- Au1 Ir2 Zn4 (No. 65), 197Au Mössbauer spectroscopy: r2SCAN ΔE_Q(Au) 3.63 mm/s, electric field gradient (EFG) V_zz at gold nuclei 34.2 ×10²¹ V/m², EFG asymmetry parameter η at the Au site 0.06
- Ag7 Au2 Pt2 (No. 12), 197Au Mössbauer spectroscopy: r2SCAN ΔE_Q(Au) -1.03 mm/s, electric field gradient (EFG) V_zz at gold nuclei -9.41 ×10²¹ V/m², EFG asymmetry parameter η at the Au site 0.46
- NiAuGa4 (P4/mmm), 197Au Mössbauer spectrum: r2SCAN ΔE_Q(Au) -1.43 mm/s, electric field gradient (EFG) V_zz at gold nuclei -13.5 ×10²¹ V/m², EFG asymmetry parameter η at the Au site 0.00
- F9 Ir2 Ni1 (No. 150), 193Ir Mössbauer spectroscopy: r2SCAN ΔE_Q(Ir) 2.58 mm/s, electric field gradient (EFG) V_zz at iridium nuclei 16.7 ×10²¹ V/m², EFG asymmetry parameter η at the Ir site 0.00
- Au1 Nb2 W1 (No. 65), 197Au Mössbauer spectroscopy: r2SCAN ΔE_Q(Au) 1.70 mm/s, electric field gradient (EFG) V_zz at gold nuclei 14.4 ×10²¹ V/m², EFG asymmetry parameter η at the Au site 0.83
- Ag5 Au4 Ca2 (No. 69), 197Au Mössbauer spectroscopy: r2SCAN ΔE_Q(Au) -2.09 mm/s, electric field gradient (EFG) V_zz at gold nuclei -19.6 ×10²¹ V/m², EFG asymmetry parameter η at the Au site 0.16
- Au1 Co2 Sc5 (No. 140), 197Au Mössbauer spectroscopy: r2SCAN ΔE_Q(Au) 0.03 mm/s
- Au1 F1 O2 (No. 20), 197Au Mössbauer spectroscopy: r2SCAN+rVV10 ΔE_Q(Au) 0.87 mm/s, electric field gradient (EFG) V_zz at gold nuclei 7.34 ×10²¹ V/m², EFG asymmetry parameter η at the Au site 0.87
- Au1 Nb2 Ta1 (No. 99), 197Au Mössbauer spectroscopy: r2SCAN ΔE_Q(Au) -2.00 mm/s, electric field gradient (EFG) V_zz at gold nuclei -18.9 ×10²¹ V/m², EFG asymmetry parameter η at the Au site 0.00
- La3MgIr (P-1), 193Ir Mössbauer spectrum: r2SCAN ΔE_Q(Ir) 4.67 mm/s, electric field gradient (EFG) V_zz at iridium nuclei 27.2 ×10²¹ V/m², EFG asymmetry parameter η at the Ir site 0.85
- Bi1 Ga2 Ir1 O8 (No. 65), 193Ir Mössbauer spectroscopy: r2SCAN ΔE_Q(Ir) 2.82 mm/s, electric field gradient (EFG) V_zz at iridium nuclei 18.1 ×10²¹ V/m², EFG asymmetry parameter η at the Ir site 0.27
- Ir2 Sc1 Y1 (No. 65), 193Ir Mössbauer spectroscopy: r2SCAN ΔE_Q(Ir) 1.22 mm/s, electric field gradient (EFG) V_zz at iridium nuclei 7.71 ×10²¹ V/m², EFG asymmetry parameter η at the Ir site 0.38
- Au2 Ba1 Ga3 (No. 191), 197Au Mössbauer spectroscopy: r2SCAN ΔE_Q(Au) -1.81 mm/s, electric field gradient (EFG) V_zz at gold nuclei -17.0 ×10²¹ V/m², EFG asymmetry parameter η at the Au site 0.00
- YAu4Sb (F-43m), 197Au Mössbauer spectrum: r2SCAN ΔE_Q(Au) -2.61 mm/s, electric field gradient (EFG) V_zz at gold nuclei -24.6 ×10²¹ V/m², EFG asymmetry parameter η at the Au site 0.00
- MgNi2IrB (P4/mmm), 193Ir Mössbauer spectrum: r2SCAN ΔE_Q(Ir) -4.15 mm/s, electric field gradient (EFG) V_zz at iridium nuclei -26.9 ×10²¹ V/m², EFG asymmetry parameter η at the Ir site 0.00
- Au1 Bi2 In6 (No. 10), 197Au Mössbauer spectroscopy: r2SCAN+rVV10 ΔE_Q(Au) -0.19 mm/s, electric field gradient (EFG) V_zz at gold nuclei -1.65 ×10²¹ V/m², EFG asymmetry parameter η at the Au site 0.81
- Ga1 Ir2 Mn1 (No. 123), 193Ir Mössbauer spectroscopy: r2SCAN ΔE_Q(Ir) -0.22 mm/s, electric field gradient (EFG) V_zz at iridium nuclei -1.35 ×10²¹ V/m², EFG asymmetry parameter η at the Ir site 0.48
- GeIrSe4 (C2/m), 193Ir Mössbauer spectrum: r2SCAN+rVV10 ΔE_Q(Ir) -1.34 mm/s, electric field gradient (EFG) V_zz at iridium nuclei -8.64 ×10²¹ V/m², EFG asymmetry parameter η at the Ir site 0.20
- Al1 Au1 Ni1 Zr1 (No. 187), 197Au Mössbauer spectroscopy: r2SCAN ΔE_Q(Au) 0.00 mm/s, electric field gradient (EFG) V_zz at gold nuclei -0.019 ×10²¹ V/m², EFG asymmetry parameter η at the Au site 0.00
- Au1 Ga1 Nb3 (No. 198), 197Au Mössbauer spectroscopy: r2SCAN ΔE_Q(Au) -1.59 mm/s, electric field gradient (EFG) V_zz at gold nuclei -14.9 ×10²¹ V/m², EFG asymmetry parameter η at the Au site 0.00
- Au1 Cl6 Na1 (No. 12), 197Au Mössbauer spectroscopy: r2SCAN+rVV10 ΔE_Q(Au) 0.24 mm/s, electric field gradient (EFG) V_zz at gold nuclei 2.22 ×10²¹ V/m², EFG asymmetry parameter η at the Au site 0.32
- Au2 Pd1 Sb6 (No. 162), 197Au Mössbauer spectroscopy: r2SCAN+rVV10 ΔE_Q(Au) -0.27 mm/s, electric field gradient (EFG) V_zz at gold nuclei -2.56 ×10²¹ V/m², EFG asymmetry parameter η at the Au site 0.00
- Ir1 Nb2 Ta1 (No. 131), 193Ir Mössbauer spectroscopy: r2SCAN ΔE_Q(Ir) -0.65 mm/s, electric field gradient (EFG) V_zz at iridium nuclei -4.04 ×10²¹ V/m², EFG asymmetry parameter η at the Ir site 0.52
- Mg4Au2In (R-3m), 197Au Mössbauer spectrum: r2SCAN ΔE_Q(Au) 0.16 mm/s, electric field gradient (EFG) V_zz at gold nuclei 1.48 ×10²¹ V/m², EFG asymmetry parameter η at the Au site 0.00
- Au1 N1 Ru1 Sr2 (No. 123), 197Au Mössbauer spectroscopy: r2SCAN ΔE_Q(Au) 0.62 mm/s, electric field gradient (EFG) V_zz at gold nuclei 5.89 ×10²¹ V/m², EFG asymmetry parameter η at the Au site 0.00
- Au2 S3 Sn1 (No. 36), 197Au Mössbauer spectroscopy: r2SCAN+rVV10 ΔE_Q(Au) -5.15 mm/s, electric field gradient (EFG) V_zz at gold nuclei -47.9 ×10²¹ V/m², EFG asymmetry parameter η at the Au site 0.29
- Ir3 W1 Y2 (No. 194), 193Ir Mössbauer spectroscopy: r2SCAN ΔE_Q(Ir) -2.29 mm/s, electric field gradient (EFG) V_zz at iridium nuclei -14.0 ×10²¹ V/m², EFG asymmetry parameter η at the Ir site 0.60
- CrRuIrAl (F-43m), 193Ir Mössbauer spectrum: r2SCAN ΔE_Q(Ir) -0.13 mm/s, electric field gradient (EFG) V_zz at iridium nuclei -0.79 ×10²¹ V/m², EFG asymmetry parameter η at the Ir site 0.69
- Sr2Au3Al6 (P-62m), 197Au Mössbauer spectrum: r2SCAN ΔE_Q(Au) -1.46 mm/s, electric field gradient (EFG) V_zz at gold nuclei -13.5 ×10²¹ V/m², EFG asymmetry parameter η at the Au site 0.38
- B2 Ir3 Th1 (No. 191), 193Ir Mössbauer spectroscopy: r2SCAN ΔE_Q(Ir) 1.76 mm/s, electric field gradient (EFG) V_zz at iridium nuclei 10.2 ×10²¹ V/m²
- Ca1 Ir1 Si2 Tc1 (No. 119), 193Ir Mössbauer spectroscopy: r2SCAN ΔE_Q(Ir) 4.65 mm/s, electric field gradient (EFG) V_zz at iridium nuclei 30.2 ×10²¹ V/m², EFG asymmetry parameter η at the Ir site 0.00
- Ag2 Au1 Ba1 Zn1 (No. 44), 197Au Mössbauer spectroscopy: r2SCAN ΔE_Q(Au) -1.38 mm/s, electric field gradient (EFG) V_zz at gold nuclei -12.9 ×10²¹ V/m², EFG asymmetry parameter η at the Au site 0.28